Calculated properties

crystal & space group & method & remark & bulk modulus [GPa] \\
\hline
TaNS & C2/m & DFT (PBEsol) & doubtful: it relaxed to a cell whose proportions differ from the given one's by over 8% & 36 \\
Ag2Pt5 & I4/mmm & DFT (PBEsol) & - & 219 \\